Calculated properties

Formula	Space group	Functional	Bulk modulus [GPa]
ordered Mg0.5Cd0.5Te	P-4m2	r2SCAN	39
Os2Ho5Te2	Cmcm	r2SCAN	34
LaAgOS	P4/nmm	r2SCAN+rVV10	84
OsHfGe	P-62m	r2SCAN	223
PbPd8	I4/mmm	r2SCAN	168
GaNiFe2	F-43m	r2SCAN	178
FeSnB2O6	R-3	r2SCAN+U	162
Hg2Nb2O7	Fd-3m	r2SCAN	168
Ag3InF6	P21/c	r2SCAN	53
Ni3Fe4	I4/mmm	r2SCAN	188
Nb3LaO9	Cmcm	r2SCAN	139
CdMgPbO4	P4_122	r2SCAN	127